Calculated properties

| Compound | System | Method | Result |
|---|---|---|---|
| second intermediate in the aqueous oxidation of the Ge-Ge bond of Ge(OH)F2-GeH3 (a cluster model of germanium) by peracetic acid | 3 further explicit waters, etchant at 1 mol/L, multistep oxidation; at this point: with the bond broken and nothing in its place | ωB97M-V/SMD//B3LYP-D4 | IAO-derived charge of the germanium center 0.95 e; net atomic charge of the leaving Ge from IAO population analysis 0.83 e |
| fourth transition state in the aqueous oxidation of the Ge-Si bond of Ge(SiH3)2(OH)-SiH3 (a cluster model of SiGe) by H2O2 with F⁻ | 3 further explicit waters, etchant at 1 mol/L, its parts already together, multistep oxidation; at this point: Si-F breaks | ωB97M-V/SMD//B3LYP-D4 | IAO-derived charge of the germanium center -0.09 e; net atomic charge of the leaving Si from IAO population analysis 1.01 e |
| second transition state in the aqueous cleavage of the Ge-Ge bond of Ge(OH)2-Ge on an edge of a ten-atom cage cut from germanium and capped with H, as on a (100) face (a cluster model of germanium) by water | 3 further explicit waters, in pure water, direct path with no adduct; at this point: H transfer | ωB97M-V/SMD//B3LYP-D4 | IAO-derived charge of the germanium center 1.33 e; net atomic charge of the leaving Ge from IAO population analysis -0.24 e |